- Al3Nb (I4/mmm, no. 139), D022 structure, under a constant hydrostatic pressure of 8 GPa, in tension along [001], other stresses relaxed, stress and strain counted from the hydrostatic state: r²SCAN true stress σ at a tensile strain of 1% 3.16 GPa, true stress σ at a tensile strain of 2.5% 7.72 GPa, true stress σ at a tensile strain of 5% 14.7 GPa, true stress σ at a tensile strain of 7.5% 21.0 GPa, true stress σ at a tensile strain of 10% 26.3 GPa, true stress σ at a tensile strain of 12.5% 30.8 GPa
- AlCo (Pm-3m, no. 221), under a constant hydrostatic tension of 2 GPa, in tension along [111], other stresses relaxed, stress and strain counted from the hydrostatic state: RPBE true stress σ at a tensile strain of 15% 22.8 GPa, true stress σ at a tensile strain of 17.5% 23.6 GPa, true stress σ at a tensile strain of 20% 24.2 GPa, true stress σ at a tensile strain of 22.5% 24.4 GPa, true stress σ at a tensile strain of 25% 24.5 GPa, true stress σ at a tensile strain of 27.5% 24.4 GPa
- Si3W5 (I4/mcm, no. 140), W5Si3-type structure, in tension along [110], other stresses relaxed: GGA-PBEsol true stress σ at a tensile strain of 1% 3.92 GPa, true stress σ at a tensile strain of 2.5% 9.20 GPa, true stress σ at a tensile strain of 5% 16.3 GPa, true stress σ at a tensile strain of 7.5% 21.6 GPa, true stress σ at a tensile strain of 10% 25.1 GPa
- P (Cmce, no. 64), black-phosphorus-type structure, axes a < c < b, in tension along [001], other stresses relaxed: rev-vdW-DF2 true stress σ at a tensile strain of 30% 7.45 GPa, true stress σ at a tensile strain of 32.5% 7.37 GPa, true stress σ at a tensile strain of 35% 6.99 GPa
- NTi (Fm-3m, no. 225), ordered alloy with Cr on 1 of 8 Ti sites, neutral Ti7CrN8 cell of symmetry Fm-3m, in tension along [100], other stresses relaxed: r²SCAN (remark: the structure may change to another form before the highest stress; the magnetic moment jumps along the path) true stress σ at a tensile strain of 7.5% 24.6 GPa, true stress σ at a tensile strain of 10% 24.5 GPa, true stress σ at a tensile strain of 12.5% 26.7 GPa, true stress σ at a tensile strain of 15% 28.1 GPa, true stress σ at a tensile strain of 17.5% 28.7 GPa, true stress σ at a tensile strain of 20% 28.8 GPa
- LiF (Fm-3m), in tension along [100], other stresses relaxed: r²SCAN (remark: past the first instability in r2SCAN) true stress σ at a tensile strain of 10% 6.67 GPa, true stress σ at a tensile strain of 12.5% 7.38 GPa, true stress σ at a tensile strain of 15% 7.55 GPa, true stress σ at a tensile strain of 17.5% 7.70 GPa, true stress σ at a tensile strain of 20% 7.68 GPa, true stress σ at a tensile strain of 22.5% 7.43 GPa
- RuSi (Pm-3m, no. 221), under a constant hydrostatic pressure of 4 GPa, in tension along [100], other stresses relaxed, stress and strain counted from the hydrostatic state: GGA-PBEsol true stress σ at a tensile strain of 1% 4.72 GPa, true stress σ at a tensile strain of 2.5% 11.3 GPa, true stress σ at a tensile strain of 5% 20.9 GPa, true stress σ at a tensile strain of 7.5% 27.1 GPa
- AlAs (F-43m, no. 216), under a constant hydrostatic pressure of 8 GPa, in tension along [111], other stresses relaxed, stress and strain counted from the hydrostatic state: GGA-PBEsol true stress σ at a tensile strain of 30% 22.6 GPa
- NZr (Fm-3m, no. 225), in uniaxial strain normal to (100), lateral lattice held: r²SCAN true stress σ at a tensile strain of 1.2% 6.05 GPa, true stress σ at a tensile strain of 3% 13.7 GPa, true stress σ at a tensile strain of 6% 23.2 GPa, true stress σ at a tensile strain of 9% 29.3 GPa
- HfSi2 (Cmcm), C49 structure, axes c < a < b, in tension along [010], other stresses relaxed: r²SCAN true stress σ at a tensile strain of 1% 1.57 GPa, true stress σ at a tensile strain of 2.5% 3.82 GPa, true stress σ at a tensile strain of 5% 7.30 GPa, true stress σ at a tensile strain of 7.5% 10.3 GPa, true stress σ at a tensile strain of 10% 12.9 GPa, true stress σ at a tensile strain of 12.5% 15.3 GPa
- KO3Ta (Pm-3m, no. 221), cubic perovskite structure, in tension along [111], other stresses relaxed: RPBE (remark: past the first instability in r2SCAN) true stress σ at a tensile strain of 15% 32.4 GPa, true stress σ at a tensile strain of 17.5% 36.9 GPa, true stress σ at a tensile strain of 20% 41.1 GPa, true stress σ at a tensile strain of 22.5% 45.0 GPa, true stress σ at a tensile strain of 25% 48.6 GPa, true stress σ at a tensile strain of 27.5% 51.8 GPa
- Al3Ta (I4/mmm, no. 139), D022 structure, under a constant hydrostatic pressure of 4 GPa, in tension along [001], other stresses relaxed, stress and strain counted from the hydrostatic state: r²SCAN (remark: past the first instability in r2SCAN) true stress σ at a tensile strain of 32.5% 36.3 GPa